{"formula": "Mn5Si3-type pentaniobium trisilicide", "xc": "r²SCAN", "middle principal plasma frequency normalised by the highest": 0.72, "solar absorptance of a flat surface [%]": 42, "T_vis (daylight, 10 nm thick film) [%]": 18.8, "−ε_1/ε_2 at 555 nm": 0.00, "555 nm reflectivity [%]": 56, "absolute reflectance anisotropy between polarizations at 555 nm [points]": 3}